Computed values

Within r²SCAN+rVV10, trigonal AlPO4 (10-10) with a M'-GdTaO4 (001) overlayer is found to have a work of separation of 0.97 J/m², a shortest distance across of 1.71 Å and an interface dipole of 2.43 eV.